First-principles data

Task: estimate the DFT-r2SCAN result for Zr4PbC3 (P63/mmc).
Answer: modulus of rigidity 109 GPa and E-modulus 268 GPa

Task: estimate the r2SCAN+rVV10, against HSE06's band edges result for P on S's site in HgZn3S4 (I-42m).
Answer: donor energy level below the bottom of the conduction band 1.87 eV, acceptor ionization energy 0.69 eV, ionisation energy of the defect's deepest level with respect to the closer band edge 0.69 eV, acceptor PL peak energy 1.44 eV and classical capture barrier 1.81 eV

Task: estimate the DFT-r2SCAN result for MnIrTe (F-43m, cubic).
Answer: average volume per atom 19 Å^3/atom

Task: estimate the DFT-r2SCAN result for Ti$_{3}$W$_{2}$NiCu$_{3}$ (I4mm, tetragonal).
Answer: mean formation energy of a set of vacancies 2.10 eV

Q: What does DFT-r2SCAN give for LiTa6Nb12C15S6 (P-31m)?
A: The bulk elastic modulus is 123 GPa.

Q: What does DFT-r2SCAN give for the (10-10) surface of Zr2CdO (P63/mmc)?
A: The vacuum work function is 3.8 eV.

Task: estimate the DFT-r2SCAN result for Li$_{5}$Ta$_{6}$Se$_{12}$ (P31m, trigonal).
Answer: average volume per atom 19 Å^3/atom

Q: What does r2SCAN+rVV10 give for NiSe$_{6}$I$_{2}$ (P-1, triclinic)?
A: The ρ$_{calc}$ is 5.23 g/cc, the E$_{compound}$ − E$_{competing}$ phases is 53 meV per atom and the cohesive energy is 2.74 eV/atom.

Task: estimate the HSE06, as a correction to r2SCAN+U+rVV10 result for Mg$_{3}$NiO$_{4}$ (100) (Pm-3m, cubic) (against: Si) (remark: from the mean of two faces 0.4 eV apart).
Answer: HSE06-calculated ionization energy (IE) 5.78 eV and HSE06 electron affinity 0.69 eV

Q: What does DFT-r2SCAN give for Pd$_{3}$Al$_{5}$ (10-11) (R-3m, rhombohedral)?
A: The E$_{surf}$ is 1.4 J m⁻².

Task: estimate the r2SCAN+D4 result for the (0001) surface of Sb9Te (P-3m1).
Answer: E$_{surf}$ 0.2 J m⁻²

Q: What does DFT-r2SCAN give for ZnGaPS (Pmn2$_{1}$, orthorhombic)?
A: The ρ$_{calc}$ is 4.12 g/cc, the E$_{compound}$ − E$_{competing}$ phases is 27 meV per atom and the cohesive energy is 3.39 eV/atom.

Task: estimate the DFT-r2SCAN result for Mg$_{5}$Ta$_{4}$O$_{15}$ (P1, triclinic).
Answer: modulus of rigidity 96 GPa and E-modulus 242 GPa

Task: estimate the r2SCAN+rVV10 result for KCa$_{4}$Hg$_{2}$TlC$_{16}$ (C2/m, monoclinic).
Answer: bulk elastic modulus 83 GPa

Task: estimate the DFT-r2SCAN result for Zr$_{30}$In$_{5}$CBi$_{18}$ (P-31m, trigonal).
Answer: enthalpy of formation -0.5 eV/atom

Task: estimate the DFT-r2SCAN result for CoPt$_{2}$Al$_{6}$ (Immm, orthorhombic).
Answer: theoretical band gap E$_{g}$ 0.0 eV

Q: What does DFT-HSE06 give for TiVO$_{4}$ (Pma2, orthorhombic)?
A: The average volume per atom is 11 Å^3/atom.

Q: What does DFT-PBEsol give for the (110) surface of half-Heusler TaCoSn (F-43m) (no spin)?
A: The E$_{surf}$ is 2.5 J m⁻².

Q: What does r2SCAN+rVV10 give for Sr$_{3}$LaAsTe$_{2}$Se (R3m, rhombohedral)?
A: The theoretical band gap E$_{g}$ is 1.5 eV.

Task: estimate the RPBE result for LiMgFe$_{4}$As$_{4}$ (001) (P4mm, tetragonal) (slab: large).
Answer: RPBE adsorption energy of COOH 0.33 eV, RPBE adsorption energy of HCOO 0.25 eV and E$_{ads}$(COOH) − E$_{ads}$(HCOO) (RPBE) 0.08 eV

Q: What does DFT-r2SCAN give for Ba$_{2}$RhPd (Pmma, orthorhombic)?
A: The bulk elastic modulus is 34 GPa.

Q: What does r2SCAN+U give for ilmenite CdTiO3 (R-3)?
A: The bulk elastic modulus is 171 GPa.
In the lab, CdTiO3 (phase not stated) shows a bulk modulus of 214 GPa.

Task: estimate the DFT-r2SCAN result for La$_{3}$AsTe$_{3}$ (P2$_{1}$3, cubic).
Answer: modulus of rigidity 30 GPa and E-modulus 75 GPa

Q: What does r2SCAN+rVV10 give for Ba$_{4}$Ga$_{6}$As$_{12}$Te (I-43m, cubic)?
A: The theoretical band gap E$_{g}$ is 0.4 eV.

Task: estimate the DFT-r2SCAN result for Mo$_{3}$ON (0001) (P-3m1, trigonal) (remark: perhaps lowered by a distortion).
Answer: E$_{surf}$ 4.0 J m⁻²

Q: What does r2SCAN+rVV10 give for AlW$_{3}$Te$_{6}$ (Imm2, orthorhombic)?
A: The bulk elastic modulus is 78 GPa.

Task: estimate the DFT-r2SCAN result for the (10-11) surface of C14 CeOs2 (P63/mmc).
Answer: E$_{surf}$ 2.0 J m⁻²

Task: estimate the DFT-r2SCAN result for MgB$_{2}$C$_{2}$ (102) (Pbcm, orthorhombic).
Answer: IP 4.5 eV

Q: What does DFT-r2SCAN give for SrMgSi$_{4}$O$_{10}$ (P4/ncc, tetragonal)?
A: The enthalpy of formation is -3.1 eV/atom.

Q: What does DFT-r2SCAN give for Y$_{5}$Zr$_{3}$N$_{8}$ (R-3m, rhombohedral)?
A: The modulus of rigidity is 150 GPa and the E-modulus is 361 GPa.

Q: What does DFT-r2SCAN give for Pt$_{2}$In$_{3}$ (P-3m1, trigonal)?
A: The bulk elastic modulus is 128 GPa.

Task: estimate the DFT-r2SCAN result for ZrVC$_{2}$ (10-11) (P6$_{3}$/mmc, hexagonal).
Answer: E$_{surf}$ 2.3 J m⁻²